DFT results

When Sn randomly substituted for Rh in cubic Rh (Fm-3m, No. 225) (concentration of 5.8 per 100 host sites) is calculated with r²SCAN on PBEsol geometries, the density of states at the Fermi level is 1.2 states/(eV atom). When a freestanding (0001) thin film (t = 1.28 nm) of hexagonal WC (P-6m2, No. 187) (9 atomic layers thick, W-terminated top and bottom, top side covered with 6.8 ordered H adatoms per nm²) is calculated with PBEsol on rescaled r²SCAN geometries, the density of states at the Fermi level (per atom of the conductor) is 0.289 states/(eV atom). We ran r2SCAN on a freestanding (111) thin film (t = 0.39 nm) of cubic TaC (Fm-3m, No. 225) (3 atomic layers, symmetric Ta termination) and found that its density of states at the Fermi level is 0.736 states/(eV atom). When the amorphous phase of Ti60Si15C25 (amorphized by a melt-quench cycle) is calculated with r²SCAN on PBEsol geometries (remark: some light atoms bonded to each other; a learned potential made the glass), the density of states at the Fermi level is 0.64 states/(eV atom). We ran r²SCAN on PBEsol geometries on Ar randomly substituted for Co in cubic CoSi2 (Fm-3m, No. 225) (9% of Co sites, equivalent to 2.9 per 100 total lattice sites) (remark: many defects may have changed form on relaxing) and found that its density of states at the Fermi level is 0.24 states/(eV atom). When randomly placed interstitial O atoms in TiSi2 (Cmcm) (3.0 per 100 lattice sites, begun on the site that a later DFT search found) is calculated with LDA on PBEsol geometries, the density of states at the Fermi level is 0.30 states/(eV atom). We ran r²SCAN on PBEsol geometries on the amorphous phase of Ti54Si36C10 (amorphized by a melt-quench cycle) (remark: some light atoms bonded to each other; a learned potential made the glass) and found that its density of states at the Fermi level is 0.61 states/(eV atom). We ran PBEsol on rescaled r²SCAN geometries on a free-standing 0.22 nm thick (0001) film of TaSi2 (P6222) (1 atomic layer) (remark: the relaxation wasn't fully converged) and found that its density of states at the Fermi level is 2.15 states/(eV atom). When the amorphous phase of Ru36W24N40 (amorphized by a melt-quench cycle) is calculated with r²SCAN on PBEsol geometries (remark: a learned potential made the glass), the density of states at the Fermi level is 0.49 states/(eV atom). When randomly placed interstitial F atoms in Al3Sc (Pm-3m) (5.8 per 100 lattice sites) is calculated with r²SCAN on PBEsol geometries (remark: the interstitials may not be on their most stable site), the density of states at the Fermi level is 0.32 states/(eV atom). When a free-standing 1.9 nm thick (0001) film of VSi2 (P6222) (9 atomic layers) is calculated with RPBE on rescaled r²SCAN geometries, the density of states at the Fermi level is 0.621 states/(eV atom). We ran r2SCAN on a freestanding 0.97-nm-diameter nanowire oriented along the [100] direction of cubic Mo3Al (Pm-3n, No. 223) (24 atoms/cell, cell formula Al6Mo18) (remark: magnetic here, unlike the bulk, perhaps spuriously; functionals differ widely on its moments) and found that its density of states at the Fermi level is 0.586 states/(eV atom). We ran r²SCAN on PBEsol geometries on N atoms dispersed at random in the lattice interstices of tetragonal TiAl (P4/mmm, No. 123) (concentration of 5.9 per 100 host sites) and found that its density of states at the Fermi level is 0.70 states/(eV atom). We ran PBEsol on rescaled r²SCAN geometries on a free-standing 0.76 nm thick (111) film of CoSi (P213) (12 atomic layers, unlike faces with the top one Co-terminated and cut 0.71 Å above the next Si layer, with 3 Cl atoms/nm² adsorbed in an ordered layer on the top face) (remark: functionals differ widely on its moments) and found that its density of states at the Fermi level (per atom of the conductor) is 0.766 states/(eV atom). We ran LDA on PBEsol geometries on the amorphous phase of Ru50Nb50 (amorphized by a melt-quench cycle) (remark: a learned potential made the glass) and found that its density of states at the Fermi level is 0.91 states/(eV atom). We ran r²SCAN on rescaled PBEsol geometries on a freestanding (11-20) thin film (t = 1.1 nm) of hexagonal Co (P6_3/mmc, No. 194) (9-layer slab) (remark: a lower magnetic state may have been missed) and found that its density of states at the Fermi level is 0.814 states/(eV atom). We ran r²SCAN on PBEsol geometries on the amorphous phase of Ta48Si12C40 (amorphized by a melt-quench cycle) (remark: some light atoms bonded to each other; a learned potential made the glass) and found that its density of states at the Fermi level is 0.32 states/(eV atom). We ran PBEsol on rescaled r²SCAN geometries on a free-standing 1.16 nm thick (0001) film of Ti (P63/mmc) (5 atomic layers) (remark: functionals differ widely on its moments) and found that its density of states at the Fermi level is 1.34 states/(eV atom). We ran PBEsol on Pt randomly substituted for W in cubic W (Im-3m, No. 229) (concentration of 12.0 per 100 host sites) and found that its density of states at the Fermi level is 0.64 states/(eV atom). We ran r2SCAN on a freestanding (001) thin film (t = 0.45 nm) of orthorhombic Cu3Al (Pmmn, No. 59) (4-layer slab, symmetric Al/Cu termination with the cut plane 0.77 Å above the nearest Cu layer beneath it, a shorter than b) and found that its density of states at the Fermi level is 0.405 states/(eV atom). We ran PBEsol on a freestanding (111) thin film (t = 0.68 nm) of cubic Pt (Fm-3m, No. 225) (3 atomic planes, ordered array of 7.5 N adatoms per nm² on the upper surface) (remark: the adsorbed layer is unstable against desorbing as molecules) and found that its density of states at the Fermi level (per atom of the conductor) is 1.34 states/(eV atom). We ran r2SCAN on a freestanding 0.46-nm-diameter nanowire oriented along the [110] direction of cubic Nb3Al (Pm-3n, No. 223) (7 atoms/cell, cell formula Al2Nb5) (remark: magnetic here, unlike the bulk, perhaps spuriously) and found that its density of states at the Fermi level (broadened, with the Fermi level inside its gap) is 0.0244 states/(eV atom). We ran r²SCAN on PBEsol geometries on the amorphous phase of Ti48Si12O40 (amorphized by a melt-quench cycle) (remark: a learned potential made the glass) and found that its density of states at the Fermi level is 0.48 states/(eV atom). We ran PBEsol + non-self-consistent spin-orbit coupling on rescaled r²SCAN geometries on a freestanding (01-12) thin film (t = 0.85 nm) of trigonal Pt2Al3 (P-3m1, No. 164) (12-layer slab) and found that its density of states at the Fermi level is 0.364 states/(eV atom).